Simulation summary

ordered In$_{0.5}$Ga$_{0.5}$Te, two-dimensional crystal, bilayer, one layer rotated by 180°, Te directly above Te by PBE+D3(BJ) (remark: doubtful) → ionisation energy 5.07 eV
ordered In$_{0.5}$Ga$_{0.5}$S, two-dimensional crystal, untwisted bilayer, S facing a hollow of the other layer by LDA (remark: doubtful) → ionisation energy 5.77 eV
InS, two-dimensional crystal, bilayer, one layer rotated by 180°, S directly above S by PBE+D3(BJ) → ionisation energy 6.20 eV
WSSe, sheet, two layers, parallel, Se over W by LDA+SOC (remark: doubtful) → ionisation energy 5.79 eV
Bi2S3, sheet, two layers, parallel, S over a deeper S by PBE+D3(BJ) → ionisation energy 6.06 eV
HfSe$_2$, two-dimensional crystal by PBE0@PBE → ionisation energy 6.29 eV
GaTe, two-dimensional crystal, untwisted bilayer, Te facing a hollow of the other layer by r²SCAN (remark: doubtful) → ionisation energy 5.04 eV
InTe, two-dimensional crystal, bilayer, 180° twist, Te on top of In by HSE06@PBE → ionisation energy 5.31 eV
WS$_2$, two-dimensional crystal by LAK → ionisation energy 5.89 eV
PtSSe, two-dimensional crystal, bilayer, parallel stacking, S over Se by HSE06 (remark: doubtful) → ionisation energy 5.53 eV
MoSeTe, two-dimensional crystal, double layer, 180° relative rotation, Te facing a hollow of the other layer by rev-vdW-DF2 (remark: doubtful) → ionisation energy 5.79 eV
SnS$_2$, two-dimensional crystal, bilayer, parallel stacking, S over S by r²SCAN → ionisation energy 7.05 eV
SbGaSe$_2$S, two-dimensional crystal, bilayer, parallel stacking, Se over S by PBE+D3(BJ) (remark: doubtful) → ionisation energy 5.34 eV
MoTe$_2$, two-dimensional crystal by HSE06@PBE → ionisation energy 4.96 eV
WSe$_2$, two-dimensional crystal, bilayer, parallel stacking, Se over W by PBE (remark: doubtful) → ionisation energy 4.87 eV
Bi$_2$Se$_2$Te, two-dimensional crystal by LDA → ionisation energy 6.12 eV
ordered InSe$_{0.5}$S$_{0.5}$, two-dimensional crystal by PBE+D3(BJ) (remark: doubtful) → ionisation energy 6.09 eV
VPO$_3$, two-dimensional crystal by LDA (remark: doubtful: a missing or small moment may come from starting with too little spin, or none) → ionisation energy 5.46 eV
GeSe, two-dimensional crystal, bilayer, parallel stacking, Ge over Ge by LDA (remark: doubtful) → ionisation energy 5.61 eV
Bi2SeTe2, sheet, two layers, parallel, Te over Te by HSE06@PBE (remark: doubtful) → ionisation energy 5.94 eV
GeSb$_2$Te$_4$, two-dimensional crystal by HSE06 (remark: doubtful) → ionisation energy 4.79 eV
GaSe, sheet, two layers, parallel, Se over Ga by LAK → ionisation energy 5.78 eV
ordered In$_{0.5}$Ga$_{0.5}$Se, two-dimensional crystal by PBE+D3(BJ) (remark: doubtful) → ionisation energy 5.83 eV
SiSSe, sheet, two layers, turned 180°, Se over Se by LDA (remark: doubtful) → ionisation energy 6.03 eV
HfSeTe, two-dimensional crystal, bilayer, one layer rotated by 180°, Te directly above Te by vdW-DF2 (remark: doubtful) → ionisation energy 5.33 eV
BiSbTe$_3$, two-dimensional crystal by HSEsol (remark: doubtful) → ionisation energy 5.44 eV
CdI$_2$, two-dimensional crystal by HSE06@PBE → ionisation energy 6.85 eV
BiSbSTe$_2$, two-dimensional crystal by PBE+D3(BJ) (remark: doubtful) → ionisation energy 5.09 eV
WSTe, two-dimensional crystal, double layer, 180° relative rotation, S facing a hollow of the other layer by LDA (remark: doubtful) → ionisation energy 3.53 eV
BiSbSe$_2$Te, two-dimensional crystal, bilayer, 180° twist, Se on top of Te by PBEsol+D3 → ionisation energy 5.35 eV
GaInSSe, two-dimensional crystal, bilayer, 180° twist, S on top of Ga by HSE06@PBE (remark: doubtful) → ionisation energy 5.71 eV
CaCl$_2$, two-dimensional crystal, 2L, θ = 0°, Cl aligned over a deeper Cl atom by HSE06@PBE → ionisation energy 9.03 eV